Simulation summary

According to HSE06, TiTaSb (I4/mmm) has an atomic volume of 19.2 Å³/atom.

According to PBEsol, ordered W0.5Mo0.5O3 (No. 160) (at a pressure of 2 GPa) (remark: without LO-TO splitting) has a top zone-centre optical mode of 1055 1/cm.

At the r²SCAN level, BaScCu2Ge2 (barium scandium copper germanide) (No. 164) shows a density of 6.075 g/cc, an average nearest-neighbor distance of 2.693 Å, a lattice parameter along the a axis of 4.279 Å, a unit cell dimension c of 7.835 Å and a mean distance between the scandium site and the 12 closest atoms of 2.834 Å.

At the PET-OMat-S (machine-learned potential) level, ZrHfPt (P4/nmm) (on the lattice of ZrTiPt) (remark: without LO-TO splitting) shows a top zone-centre optical mode of 251 1/cm.

At the optB86b-vdW level, YAlSe3 (yttrium aluminum selenide) (No. 160) (in the BiAlSe3 lattice) shows a theoretical band-gap energy of 1.27 eV.

At the r2SCAN+D4 level, AuCuGa2O4 (gold copper gallium oxide) (No. 187) shows an atomic volume of 11.4 Å³/atom.

At the HSE06 level, Rb2SeCl4IBr (I4mm) (+1.2% biaxial strain in the (110) plane) shows a theoretical band-gap energy of 2.43 eV.

According to PBEsol, ordered BeSn0.5Ge0.5As2 (No. 82) has a ΔEf of -0.15 eV/atom.

According to r²SCAN, the Mg-Sc-Ag compound Mg4Sc3Ag (No. 229) has an atomic volume of 22.1 Å³/atom.

According to PBEsol, Cu2HgGeTe2SSe (No. 8) (-2.4% [001] uniaxial strain) (remark: without LO-TO splitting) has a top zone-centre optical mode of 320 1/cm.

According to MACE-MPA-0 (machine-learned potential), ordered KSnP0.5Sb0.5 (No. 156) has an incompressibility of 24 GPa.

At the r²SCAN level, Mo2GeSi3 (P4/nmm) shows a phonon resistivity ρph perpendicular to c at T = 300 K of 20.53 uOhm cm, a c-axis ρe-ph at 300 K of 14.19 uOhm cm, an e-ph coupling constant of 0.088 and an electron mean free path (EMFP) at 300 K of 35.55 nm.

At the r²SCAN level, HfMoSi2C4 (P3m1) shows a ΔEf of -0.02 eV/atom.

At the LDA (VWN) level, Pt2Mo-type VNi2 (No. 71) (+2% [001] uniaxial strain) shows a density of states within about 0.2 eV of the Fermi energy of 0.867 states/eV per atom and a Fermi-surface average of vF of 3.389 10⁵ m/s.

At the WC level, HfTi2C3 (P3m1) shows a me* of 0.52 m_e.

According to r²SCAN, the Ag-Sn compound Ag2Sn (No. 2) has an atomic volume of 19.8 Å³/atom.

At the r2SCAN+D4 level, Ba2CN2Br2 (No. 12) (biaxially strained by -0.5% in the (001) plane) shows a lowest zone-center optical phonon frequency (negative if imaginary) of 61.80 1/cm, a ⟨ε∞⟩ of 3.209 and a mean long-wavelength refractive index of 1.791.

According to PBEsol, NaGaIn2Br6 (sodium gallium indium bromide) (No. 148) has a Debye temperature (elastic) of 114.7 K.

According to r2SCAN+rVV10, ordered W0.75Mo0.25SeTe (No. 25) has a lattice parameter along the a axis of 3.423 Å, a b of 13.85 Å, a unit cell dimension c of 5.918 Å, a density of 8.722 g/cc and an average nearest-neighbor distance of 2.592 Å.

According to HSE06, ZnSc2SSe3 (No. 1) has a ΔEf of -1.44 eV/atom.

At the MACE-MPA-0+D3(BJ) (machine-learned potential) level, ordered Cd0.6Hg0.4Se0.4Te0.6 (No. 160) shows a lowest zone-center optical phonon frequency (negative if imaginary) of 16.40 1/cm.

At the r²SCAN level, RaSrMgMoO6 (No. 216) shows a ΔEf of -2.82 eV/atom.

According to optB88-vdW, HfZrSnTe6 (hafnium zirconium tin telluride) (No. 156) (remark: without LO-TO splitting) has a top zone-centre optical mode of 203 1/cm.

According to r2SCAN-L, Cd5Hg2S6Se (No. 44) (+2% [100] uniaxial strain) has a theoretical Eg^dir of 0.570 eV.